Simulation summary

1. V₅Ga₂C₃ [R3̄m], neutral vanadium-on-gallium antisite defect, 40 atoms per supercell: BEEF-vdW density of states within about 0.4 eV of the Fermi level 0.602 states/eV per atom
2. Fe₂PtNi₅ [R3m]: SevenNet-0 (machine-learned potential) shear modulus (Hill average) 54.04 GPa, Young's modulus (Hill average) 150.0 GPa, elastic constant C11 302.2 GPa, elastic constant C12 189.0 GPa, elastic constant C13 152.2 GPa, elastic constant C33 422.4 GPa
3. LiCdPSe₄ [I4̄]: HISS+SOC computed smallest direct gap 3.583 eV
4. HfZrRuCo [F-43m], (110) surface, 4.5 Å film: LDA work function 3.7 eV
5. YNbN₂O(010) slab [Pmc2₁], 18.5-Å-thick slab: PBEsol surface energy 0.9 J/m2
6. Sc₃In₂Al₃N₈ [P3m1], neutral vacancy on the indium sublattice (site 2 of 2), 48 atoms per supercell: LDA net spin moment of the cell 2.998 μB, largest spin moment on one atom 0.925 μB
7. Yb3Co [Pnma], (100) surface, 10.7 Å film: PBEsol surface energy 1.1 J/m2
8. TaNb2Al [P4/mmm], (110) surface, 11.9 Å film: rev-vdW-DF2 (remark: doubtful: it includes the strain energy of another functional's geometry) surface energy 2.3 J/m2
9. Al₂SSe₂ [Imm2]: PET-OMAD-S+D3(BJ) (machine-learned potential) bulk modulus 39 GPa
10. Ba₂Mg₂ScBi₄ [C2/m]: PBEsol formation energy -0.7 eV/atom
11. IrNi₅Zn₄(110) slab [P4/mmm], 3.7-Å-thick slab: HSE06 computed band gap 0.0 eV
12. Nb₆Mo₅Ge [Immm]: PBEsol computed band gap 0.0 eV
13. V5MoFe4 [P4/mmm]: PBEsol lowest optical phonon at the zone centre (negative if imaginary) 65.59 cm⁻¹
14. alpha-SnF2 [C2/c], Ge substituting for Sn (3-fold site), 12.5% Ge: RS-DDH computed widest gap near the Fermi level 5.307 eV, computed gap between filled and empty levels 5.307 eV
15. La₃NiIn₃Ge₂(101̄0) slab [P6̄2m], 12.9-Å-thick slab: optB88-vdW density of states within about 0.2 eV of the Fermi level 0.574 states/eV per atom
16. VAu₃(100) slab [P4/nmm], 7.8-Å-thick slab: r2SCAN+SOC work function 4.7 eV
17. La5Ag4Sn [P4/mmm]: HSE06 (remark: doubtful: it includes the strain energy of another functional's geometry) formation energy -0.4 eV/atom
18. Mg2La3In [C2/m], Sn substituting for In, 1 in 4: r2SCAN substitution energy -0.5 eV
19. Cs3KAg2Sb2 [Pm], neutral Sb-on-Ag antisite, 32-atom cell: HSE06 mean outward shift of the defect site's first shell of neighbours -0.112 Å, largest shift of a host atom 0.654 Å
20. Fe₁₂GaSn [P2/m]: PET-OMat-S (machine-learned potential) volume 12 Å³/atom
21. Ca₁₀InHg₅ [Cm], middle pair: PET-OMat-S (machine-learned potential) interaction energy of the pair (negative for attraction) -0.003 eV
22. MnPbTeO6 [P312], (11-20) surface, 7.7 Å film: r2SCAN (remark: not the ground state) surface energy 1.2 J/m2
23. CdHg₃STe₃ [Amm2], indium at the cadmium position, substitution level 1/4: HSE06 computed gap between filled and empty levels 0.000 eV
24. Zr3Ir2RhAl3 [P31m], neutral C interstitial, 27-atom cell: r2SCAN density of states within about 0.4 eV of the Fermi level 0.510 states/eV per atom
25. NaFeS2O8 [C2/m], Co substituting for Fe, 1 in 4: HSE06 (remark: not the ground state) computed widest gap near the Fermi level 2.307 eV, computed gap between filled and empty levels 2.307 eV, net spin moment of the cell 19 μB, largest spin moment on one atom 4.218 μB
26. 3C-SiC [F-43m], Au substituting for Si, 1 in 27: PBEsol substitution energy 5.8 eV
27. rock-salt scandium nitride, rhenium at the scandium position, substitution level 1/16: LDA net spin moment of the cell 1.997 μB, largest spin moment on one atom 1.054 μB
28. Hf₄PdCu [Cmmm], iron at the copper position, substitution level 1/6: PBEsol substitution energy 0.3 eV
29. Cs₂AuSb [Cmcm]: mBJ computed widest gap near the Fermi level 1.677 eV, computed gap between filled and empty levels 1.677 eV
30. Ta3TiMo2Pt2 [I4mm]: HSE06 computed band gap 0.0 eV
31. Co₅PtAl₈ [P2/m]: PBEsol density of states within about 0.4 eV of the Fermi level 0.584 states/eV per atom, energy of mixing from Pt3Al4 and Co3Al4 in the R-3m structure 5.102 meV/atom
32. ZrV₂SnSe₈ [C2], 2D sheet, 2-layer-thick film: vdW-DF-cx density of states within about 0.2 eV of the Fermi level 0.377 states/eV per atom, spin polarisation near the Fermi level 71.97 %, largest spin moment on one atom 1.158 μB